Simulation summary

Calculations on V_Al near the Si3N4/Al0.25Ga0.75N interface on the polar faces of Al0.25Ga0.75N (3.9 Å into the Al0.25Ga0.75N from interface 2, the N face, (000-1), of Al0.25Ga0.75N against Si3N4, at a site bonded to 4 N) with HSE (remark: one site in one model; shallow levels aren't counted; a nearby site is lower; a lower state of another sort isn't counted; the defect moves or rebonds away from this site) yield a stable charge with the Fermi level at the VBM of Al0.25Ga0.75N of 3 e and a stable charge with the Fermi level at the CBM of Al0.25Ga0.75N of -3 e.